[hybrid DFT (HSE06)] a-HfO₂/a-Al₂O₃ interface with a nearby oxygen vacancy, 0.5 Å into the amorphous Al2O3 from interface 2, at a site bonded to 2 Al + 1 Hf (remark: one site in one model; a metastable level; a nearby site is lower; a lower state of another sort isn't counted; not converged with the cell's size; a lower structure may be missing; this method missed its lab check; includes rebonding): vertical defect level above the valence band edge of amorphous HfO₂, charge state +2 to +1 = 5.18 eV, energy gained by relaxing the defect in charge state +1 from the geometry of charge state +2 = 2.14 eV, vertical defect level above the valence band edge of amorphous HfO₂, charge state +1 to +2 = 0.50 eV, energy gained by relaxing the defect in charge state +2 from the geometry of charge state +1 = 2.53 eV, mass-weighted distortion ΔQ (+2/+1) = 9.2 amu^½ Å